Q: What does SevenNet-0 (machine-learned potential) give for Al2La4O (space group I4/mmm, tetragonal)?
A: The single-crystal elastic constant C44 is 4.92 GPa and the ν (Hill average) is 0.397.

Q: What does MACE-MPA-0 (machine-learned potential) give for AgRh2Si (space group P4/mmm)?
A: The single-crystal elastic constant C44 is 58.84 GPa, the ν (Hill average) is 0.329, the longitudinal wave velocity of the polycrystalline aggregate is 4.804 km/s, the shear sound speed (polycrystalline) is 2.425 km/s and the elastic-constant Debye temperature TD is 332.0 K.

Task: estimate the PET-OMat-S (machine-learned potential) result for RhNi3Zn4 (space group P4/mmm).
Answer: single-crystal elastic constant C44 103.6 GPa, ν (Hill average) 0.342, longitudinal wave velocity of the polycrystalline aggregate 5.026 km/s, shear sound speed (polycrystalline) 2.462 km/s and elastic-constant Debye temperature TD 354.7 K

Task: estimate the PET-OMat-S (machine-learned potential) result for CaINSr (space group P-6m2, hexagonal).
Answer: single-crystal elastic constant C44 22.11 GPa, ν (Hill average) 0.251, longitudinal wave velocity of the polycrystalline aggregate 4.285 km/s, shear sound speed (polycrystalline) 2.472 km/s and elastic-constant Debye temperature TD 278.5 K

Q: What does PET-OMAD-S+D3(BJ) (machine-learned potential) give for AlInLi2Se4 (space group I-4, tetragonal)?
A: The single-crystal elastic constant C44 is 21.74 GPa, the ν (Hill average) is 0.339, the longitudinal wave velocity of the polycrystalline aggregate is 3.744 km/s, the shear sound speed (polycrystalline) is 1.850 km/s and the elastic-constant Debye temperature TD is 216.6 K.

Q: What does LDA give for Ag2HgSiTe4 (space group I-42m, tetragonal)?
A: The single-crystal elastic constant C44 is 22.58 GPa, the maximum phonon frequency at Γ (simulation cell) is 343.0 cm-1, the ν (Hill average) is 0.365, the longitudinal wave velocity of the polycrystalline aggregate is 3.345 km/s, the shear sound speed (polycrystalline) is 1.540 km/s and the elastic-constant Debye temperature TD is 166.0 K.

Task: estimate the PET-MAD-S 1.6 (machine-learned potential) result for BaMgTe2 (space group R3m, rhombohedral).
Answer: single-crystal elastic constant C44 24.10 GPa, ν (Hill average) 0.272, longitudinal wave velocity of the polycrystalline aggregate 3.711 km/s, shear sound speed (polycrystalline) 2.077 km/s and elastic-constant Debye temperature TD 212.6 K

Task: estimate the PET-MAD-S 1.6 (machine-learned potential) result for Ge4ScV4Zr3 (space group I4mm, tetragonal).
Answer: single-crystal elastic constant C44 80.04 GPa, ν (Hill average) 0.360, longitudinal wave velocity of the polycrystalline aggregate 5.242 km/s, shear sound speed (polycrystalline) 2.450 km/s and elastic-constant Debye temperature TD 319.6 K

Q: What does CHGNet 0.3.0 (machine-learned potential) give for BaMnWO6 (space group P312)?
A: The single-crystal elastic constant C44 is 25.79 GPa, the ν (Hill average) is 0.331, the longitudinal wave velocity of the polycrystalline aggregate is 4.397 km/s, the shear sound speed (polycrystalline) is 2.211 km/s and the elastic-constant Debye temperature TD is 298.5 K.

Q: What does PET-MAD-S 1.6 (machine-learned potential) give for MgPdZn2 (space group I4/mmm, tetragonal)?
A: The single-crystal elastic constant C44 is 58.20 GPa and the ν (Hill average) is 0.362.

Task: estimate the HSE06 result for AlNi2Si (space group Fm-3m, cubic).
Answer: single-crystal elastic constant C44 104.8 GPa, ν (Hill average) 0.348, longitudinal wave velocity of the polycrystalline aggregate 6.710 km/s, shear sound speed (polycrystalline) 3.242 km/s and elastic-constant Debye temperature TD 485.3 K

Task: estimate the SevenNet-l3i5 (machine-learned potential) result for B2HfO6Sr (space group R-3c, rhombohedral).
Answer: single-crystal elastic constant C44 23.49 GPa, ν (Hill average) 0.324, longitudinal wave velocity of the polycrystalline aggregate 5.493 km/s, shear sound speed (polycrystalline) 2.805 km/s and elastic-constant Debye temperature TD 403.4 K

Q: What does PET-OMAD-S+D3(BJ) (machine-learned potential) give for HgK4Sb2 (space group R-3m, rhombohedral)?
A: The single-crystal elastic constant C44 is 4.05 GPa, the ν (Hill average) is 0.311, the longitudinal wave velocity of the polycrystalline aggregate is 2.614 km/s, the shear sound speed (polycrystalline) is 1.369 km/s and the elastic-constant Debye temperature TD is 133.3 K.

Q: What does PET-MAD-S 1.6 (machine-learned potential) give for Ag2BeSe4Sn (space group I-4, tetragonal)?
A: The single-crystal elastic constant C44 is 22.40 GPa, the ν (Hill average) is 0.346, the longitudinal wave velocity of the polycrystalline aggregate is 3.682 km/s, the shear sound speed (polycrystalline) is 1.788 km/s and the elastic-constant Debye temperature TD is 205.8 K.

Task: estimate the PET-MAD-S 1.6+D3(BJ) (machine-learned potential) result for Al2MoO9Sr3 (space group P-3m1, trigonal).
Answer: single-crystal elastic constant C44 98.86 GPa, ν (Hill average) 0.233, longitudinal wave velocity of the polycrystalline aggregate 7.661 km/s, shear sound speed (polycrystalline) 4.521 km/s and elastic-constant Debye temperature TD 666.8 K

Task: estimate the MACE-MPA-0 (machine-learned potential) result for Ca8CdPd3 (space group P422, tetragonal).
Answer: single-crystal elastic constant C44 12.42 GPa, ν (Hill average) 0.297, longitudinal wave velocity of the polycrystalline aggregate 3.788 km/s, shear sound speed (polycrystalline) 2.034 km/s and elastic-constant Debye temperature TD 218.7 K

Task: estimate the PET-OMAD-S (machine-learned potential) result for glaserite-type Cs3Mo2NaO8.
Answer: single-crystal elastic constant C44 8.88 GPa, ν (Hill average) 0.293, longitudinal wave velocity of the polycrystalline aggregate 3.074 km/s, shear sound speed (polycrystalline) 1.664 km/s and elastic-constant Debye temperature TD 203.6 K

Q: What does SevenNet-l3i5 (machine-learned potential) give for Rb2CuF5 (space group P4/mmm) (remark: not the ground state)?
A: The single-crystal elastic constant C44 is 10.53 GPa, the ν (Hill average) is 0.274, the longitudinal wave velocity of the polycrystalline aggregate is 3.173 km/s, the shear sound speed (polycrystalline) is 1.770 km/s and the elastic-constant Debye temperature TD is 219.5 K.

Task: estimate the PBEsol result for In2O6SnSr (space group R-3, rhombohedral).
Answer: single-crystal elastic constant C44 30.50 GPa, ν (Hill average) 0.278, longitudinal wave velocity of the polycrystalline aggregate 5.256 km/s, shear sound speed (polycrystalline) 2.914 km/s and elastic-constant Debye temperature TD 387.8 K

Task: estimate the MACE-MPA-0 (machine-learned potential) result for AsGaIn5Sb5 (space group P3m1, trigonal).
Answer: single-crystal elastic constant C44 15.99 GPa, ν (Hill average) 0.312, empirically estimated Vickers hardness 2.800 GPa, longitudinal wave velocity of the polycrystalline aggregate 3.545 km/s, shear sound speed (polycrystalline) 1.852 km/s and elastic-constant Debye temperature TD 190.4 K

Q: What does MACE-MPA-0 (machine-learned potential) give for GaGeSb (space group R-3m, rhombohedral)?
A: The single-crystal elastic constant C44 is 16.08 GPa, the ν (Hill average) is 0.317, the empirically estimated Vickers hardness is 3.060 GPa, the longitudinal wave velocity of the polycrystalline aggregate is 3.805 km/s, the shear sound speed (polycrystalline) is 1.969 km/s and the elastic-constant Debye temperature TD is 216.2 K.

Task: estimate the MACE-MPA-0 (machine-learned potential) result for C3Ta5V (space group P3m1, trigonal).
Answer: single-crystal elastic constant C44 98.63 GPa, ν (Hill average) 0.304, longitudinal wave velocity of the polycrystalline aggregate 5.679 km/s, shear sound speed (polycrystalline) 3.014 km/s and elastic-constant Debye temperature TD 421.9 K

Task: estimate the PET-OMAD-S (machine-learned potential) result for MoN4V3 (space group P-6m2, hexagonal).
Answer: single-crystal elastic constant C44 229.8 GPa, ν (Hill average) 0.207, longitudinal wave velocity of the polycrystalline aggregate 9.398 km/s, shear sound speed (polycrystalline) 5.711 km/s and elastic-constant Debye temperature TD 912.0 K

Task: estimate the LDA result for HfMgPtZn (space group F-43m, cubic).
Answer: single-crystal elastic constant C44 98.15 GPa, ν (Hill average) 0.324, longitudinal wave velocity of the polycrystalline aggregate 4.487 km/s, shear sound speed (polycrystalline) 2.291 km/s and elastic-constant Debye temperature TD 303.1 K

Q: What does PET-OMAD-S (machine-learned potential) give for ordered BaS0.25Se0.75 (space group P4/mmm, tetragonal)?
A: The single-crystal elastic constant C44 is 13.83 GPa, the ν (Hill average) is 0.273, the longitudinal wave velocity of the polycrystalline aggregate is 3.711 km/s, the shear sound speed (polycrystalline) is 2.075 km/s and the elastic-constant Debye temperature TD is 211.3 K.

Q: What does MACE-MPA-0 (machine-learned potential) give for CoHfMoZr (space group P4mm, tetragonal)?
A: The single-crystal elastic constant C44 is 40.93 GPa, the ν (Hill average) is 0.341, the longitudinal wave velocity of the polycrystalline aggregate is 4.755 km/s, the shear sound speed (polycrystalline) is 2.338 km/s and the elastic-constant Debye temperature TD is 302.2 K.

Task: estimate the PET-OMat-S (machine-learned potential) result for ordered TaW0.5Mo1.5 (space group P4/mmm, tetragonal).
Answer: single-crystal elastic constant C44 71.93 GPa, ν (Hill average) 0.338, longitudinal wave velocity of the polycrystalline aggregate 5.057 km/s, shear sound speed (polycrystalline) 2.502 km/s and elastic-constant Debye temperature TD 328.2 K

Task: estimate the PBEsol result for Ag3NaS4Ti (space group P-43m, cubic).
Answer: single-crystal elastic constant C44 9.39 GPa, ν (Hill average) 0.353, longitudinal wave velocity of the polycrystalline aggregate 3.755 km/s, shear sound speed (polycrystalline) 1.788 km/s and elastic-constant Debye temperature TD 210.0 K

Q: What does PET-MAD-S 1.6 (machine-learned potential) give for Ag5Cu (space group P-3m1)?
A: The single-crystal elastic constant C44 is 29.76 GPa, the ν (Hill average) is 0.337, the longitudinal wave velocity of the polycrystalline aggregate is 3.729 km/s, the shear sound speed (polycrystalline) is 1.849 km/s and the elastic-constant Debye temperature TD is 242.7 K.

Q: What does PBEsol give for Pb4SSe2Te (space group P4/mmm, tetragonal)?
A: The single-crystal elastic constant C44 is 15.47 GPa, the ν (Hill average) is 0.270, the longitudinal wave velocity of the polycrystalline aggregate is 3.301 km/s, the shear sound speed (polycrystalline) is 1.853 km/s and the elastic-constant Debye temperature TD is 199.8 K.

Task: estimate the PBEsol result for AuNaTe (space group P63mc, hexagonal).
Answer: single-crystal elastic constant C44 7.03 GPa, ν (Hill average) 0.296, longitudinal wave velocity of the polycrystalline aggregate 2.551 km/s, shear sound speed (polycrystalline) 1.374 km/s and elastic-constant Debye temperature TD 154.3 K

Q: What does PET-OMat-S (machine-learned potential) give for PbSiSn2 (space group P3m1, trigonal)?
A: The single-crystal elastic constant C44 is 16.41 GPa, the ν (Hill average) is 0.290, the longitudinal wave velocity of the polycrystalline aggregate is 3.288 km/s, the shear sound speed (polycrystalline) is 1.788 km/s and the elastic-constant Debye temperature TD is 183.8 K.